At the r²SCAN+rVV10 level, Ca2CuCl5 in #2 shows an atomic volume of 25.0 Å^3/atom. At the HSE06 level, In4(P2O7)3 in #5 shows a computed band gap Eg of 5.44 eV. According to r²SCAN+rVV10, ordered Ge0.875Si0.125 in #215 has a density of 5.01 g/cm³ and an E_coh per atom of 4.15 eV/atom. At the HSE06 level, NaSr(BF4)(SO4) in Pmmn shows a computed minimum direct band gap of 7.14 eV, a density of 2.95 g/cm³ and an E_compound − E_competing phases of 41 meV/atom. According to r2SCAN, a (101) slab of Ru3Nb4O14 in #136 has a work function φ of 5.40 eV. According to r²SCAN+rVV10, the (0001) surface of NaPrTe2 in R-3m (remark: about 1.4 eV more on a face of like energy; 4f levels left out) has an ionisation energy I at the semilocal level of 3.62 eV and an electron affinity χ from a semilocal functional of 2.24 eV. According to r2SCAN, a (10-13) slab of Ni2AlSi in #194 (NSP calculation) has an E_surf of 1.95 J/m^2. According to r2SCAN, Ti5TaAlSnO in #31 (remark: the magnetic order is undecided) has a magnetization M of 0.08 Bohr magnetons per atom.